DFT results

barium strontium ruthenium oxide (Ba2SrRuO6) (R-3)
functional: MACE-MPA-0 (machine-learned potential)
formation enthalpy: -2.3 eV atom⁻¹

Pb3SeSTe (C2/c)
functional: SCAN
remark: doubtful: it includes the strain energy of another functional's geometry
formation enthalpy: -0.5 eV atom⁻¹

C6H17AsN2O5 (P-1)
functional: rVV10
remark: doubtful: the cell isn't fully relaxed
formation enthalpy: -0.5 eV atom⁻¹

Al2NP (R3m)
functional: PET-MAD-S 1.6+D3(BJ) (machine-learned potential)
lowest zone-center optical phonon frequency (negative if imaginary): 165.9 cm⁻¹

BInN2 (P3m1), in the GaBN2 lattice
functional: DD-PBE0
computed electronic band gap: 2.7 eV

Sc2CoSn intermetallic (P4/mmm)
functional: MGGAC
remark: doubtful
largest local magnetic moment (spin contribution): 1.466 Bohr magnetons

CSiTiW (R3m)
functional: PBEsol+DMFT
largest local d moment surviving at long times in the paramagnet: 0.119 Bohr magnetons
max. d-shell μ_inst: 1.569 Bohr magnetons
mass enhancement factor: 1.066

Ni5FeCo4 (P4/mmm), on the lattice of Mn5FeCo4
functional: rVV10
computed electronic band gap: 0.0 eV

FeIO6Rb (P312), at p = 10 GPa
functional: hybrid DFT (HSE06)
remark: doubtful: two programs disagree under PBEsol
unit cell dimension a: 4.914 angstrom
length of lattice vector c: 5.788 angstrom

tantalum gold antimonide (TaAu6Sb) (P4/mmm)
functional: DFT (PBEsol)
density of states N(E) averaged over approximately E_F ± 0.2 eV: 0.729 states/eV per atom
Hill-averaged shear modulus G_H: 11.81 GPa
Young's modulus (Voigt–Reuss–Hill average): 34.50 GPa
elastic modulus C11: 169.9 GPa
elastic modulus C12: 143.2 GPa
elastic modulus C13: 134.0 GPa

ordered Zn0.6Hg0.4Se0.2Te0.8 (R3m)
functional: SevenNet-0 (machine-learned potential)
remark: without LO-TO splitting
highest-frequency Γ mode without LO–TO splitting: 165 cm⁻¹

N3O3Y5 (Pmm2)
functional: DFT (r2SCAN)
electron band mass: 0.49 m_e

Ag4Ge2HgTe7 (Cc)
functional: MACE-MPA-0+D3(BJ) (machine-learned potential)
remark: without LO-TO splitting
highest-frequency Γ mode without LO–TO splitting: 206 cm⁻¹

zirconium sulfide (ZrS) (P6_3mc)
functional: DFT (PBEsol)
energy per atom referenced to the P4/nmm structure: 428.8 meV per atom

C4MoNbSi2 (P3m1), ordering with P3m1 symmetry, 30% of pairs unlike
functional: hybrid DFT (HSE06)
remark: doubtful: the average over energy may be far from the value at the Fermi level itself, and can even change the other way
density of states N(E) averaged over approximately E_F ± 0.4 eV: 0.316 states/eV per atom

Mn4FeIr3 (I4/mmm)
functional: DFT (PBEsol)
volume per atom: 13 Å3/atom